{"compound": "H_i in a-In-Ti-O (In:Ti = 5:1)", "system": "q = -1, hydroxyl site: O coordinated by In (2.13 Å), In (2.18 Å), next O 1.57 Å away from H", "method": "r2SCAN", "remark": "a learned potential made the glass; this method's wavenumbers just missed their lab check", "harmonic O-H stretch wavenumber [cm-1]": 3119, "O-H bond length [Å]": 0.993, "Bader charge of H [e]": 0.62}
{"compound": "wurtzite ZnO", "space_group": "P63mc", "system": "Pb on Zn's site, charge +1, spin 1/2, about C3v symmetry, nucleus: Zn with 4 O at 1.97 to 1.98 Å, 5.24 Å from the atom with the most spin", "method": "PBEsol on HSE06 geometries", "remark": "the isotropic part lacks core polarization", "isotropic ⁶⁷Zn hyperfine coupling a [MHz]": -0.63, "axial ⁶⁷Zn hyperfine coupling b (A∥ = a + 2b) [MHz]": 0.06}
{"compound": "tetragonal (P42/nmc) phase of HfO2 doped with Be on 3.12% of cation sites, with 1.56% of the O sites vacant for charge compensation", "system": "epitaxially strained to the (111) plane of the polar phase at -2% biaxial strain, in its own lowest-energy orientation, single Hf31BeO63 SQS", "method": "r2SCAN+rVV10", "remark": "the tetragonal cell is distorted, and is tetragonal only on average", "effective coordination number of Be": 4.0, "mean bond length of Be [Å]": 1.675, "effective coordination number of Hf": 6.6, "mean bond length of Hf [Å]": 2.124, "effective coordination number of O": 3.2, "mean bond length of O [Å]": 2.100}
{"compound": "amorphous CaMgSi2O6", "system": "reaction Si-O + HF → Si-F + H-O of one molecule with one Si-O bond, lowest found in a search over such bonds", "method": "r2SCAN+rVV10", "remark": "barely checked against measurements; a learned potential made the glass; probably about 0.2 eV too low, to judge by coupled cluster on molecules; the search is unsure in glasses with a metal; the molecule may have easier ways to react; the attacked bond doesn't fully break", "transition-state energy (relative to the free gas and the empty glass) [eV]": -0.49}
{"compound": "the reaction AlI* → Al* + I* on Al/Rh-terminated RhAl(110) precovered with 8.9 O per nm²", "system": "1.01 nm² cell", "method": "RPBE//rev-vdW-DF2", "remark": "this method puts whole depositions too far uphill; the surface itself rearranges; may include a further rebuilding of the surface", "reaction energy (each species adsorbed separately) [eV]": 0.39}
{"compound": "α-cristobalite SiO2(101) surface with 4.9 single silanol groups per nm²", "system": "band of the O-H stretch of weakly hydrogen-bonded OH bonded to Si and Zn (one mode per cell) at the reacting site before the step Zn-O-H* + Hf(NMe2)4 → Zn-O-Hf(NMe2)3* + HNMe2 (earlier: ZnMe2 binds at O-H and loses Me as CH4, then H2O replaces the grafted group's Me with OH, releasing CH4), slab model with a cell area of 1.6 nm²", "method": "r2SCAN+rVV10", "remark": "such values missed their lab check in r2SCAN+rVV10", "harmonic wavenumber [cm-1]": 3673, "harmonic wavenumber with D in place of H [cm-1]": 2676}
{"compound": "rhombohedral LaAlO3", "space_group": "R-3c", "system": "Ca on La's site next to F on O's site, in its lowest form at each charge", "method": "DD-r2SCAN", "remark": "rough, as the host's stress is far from linear; depends on the cell's size; not checked against measurements", "relaxation volume (charge 0) [Å³]": -1.9, "slope of the formation energy with tensile biaxial strain in the (001) plane (charge 0) [meV/%]": 176, "slope of the formation energy with tensile strain under uniaxial stress along [100] (charge 0, minimum over orientations) [meV/%]": 41, "slope of the formation energy with tensile strain under uniaxial stress along [100] (charge 0, maximum over orientations) [meV/%]": 42}
{"compound": "Sc-substituted polar orthorhombic HfO2 with Sc on 6.25% of cation sites and 1.56% of the O sites vacant to compensate it", "system": "epitaxially strained to the (001) plane of the polar phase at -1% biaxial strain, in its own lowest-energy orientation, single Hf30Sc2O63 SQS", "method": "PBEsol", "remark": "not checked against measurements", "energy relative to the polar Pca21 film [meV per formula unit]": 0.0}